DFT results

r²SCAN+rVV10 gives KEuAsSe3 [P21/c] (remark: the magnetic order is undecided) a maximum atomic magnetic moment μ_max of 6.81 Bohr magnetons, a magnetization of 0.49 T and a lowest energy among non-FM spin configurations, referenced to FM of 0.0 meV per magnetic atom.